Crystal & Symmetry & Functional & Maximum phonon frequency at Γ with the non-analytical term correction [cm⁻¹] \\
\hline
delafossite copper indium oxide & R$\bar{3}$m & r²SCAN, harmonic & 715 \\